Calculated properties

compound & symmetry & functional & calculated energy band gap [eV] \\
\hline
Ca2TeF2 & P-3m1, #164 & HSE06 & 2.4 \\
CaHfNi2Sb2 & I-42d & HSE06 & 0.5 \\
BaZrTe3 & P63/mmc & r2SCAN+rVV10 & 0.0 \\
Tl2Hg4AlBr3Cl6 & P-1, #2 & HSEsol & 3.5 \\
BiMgCdAlTe2 & P63mc & G0W0 with spin-orbit coupling & 0.7 \\
TiNb2O & C2, #5 & r2SCAN+rVV10 & 0.0 \\
Ca4LaBiTa2O12 & P21, #4 & HSE06 & 5.1 \\
SrLaNiO4 & I4mm & r2SCANh & 0.0 \\